Simulation summary

Crystal	Space group	System	Theory	Effective mass of electrons [m_e]
Y3Sc2Ga3N8	Cm	on the lattice of Y3Sc2In3N8	r²SCAN	0.38
AlNO4	P21	-	GGA-PBE	0.57
orthorhombic InAl₃Sb₂As₂	Amm2	-	PBE+D4	0.08
cubic RbPb₂O₆I	Fm-3m	-	GGA-PBEsol	0.37